r²SCAN-L gives HfRhIn5 (space group P4/mmm) (at 2 GPa) a reflectance at 589 nm of 54.77 %, a refractive index at 589 nm of 3.267, an extinction coefficient at 589 nm of 3.269, a refractive index at 193 nm of 0.784 and an extinction coefficient at 193 nm of 2.404.
PET-OMat-S (machine-learned potential) predicts that tetragonal La2NdAg (space group I4/mmm) has a volume of 32 Å³ per atom.
rev-vdW-DF2 gives monoclinic Se (space group C2/c) a hole mass (harmonic mean over directions) of 0.912 m_e. Measurements on Se (trigonal, P3121) find a hole mass of 1.4 m_e (density-of-states).
r2SCAN predicts that cubic ZnTiH6 (space group Fm-3m) has a computed band gap of 0.6 eV.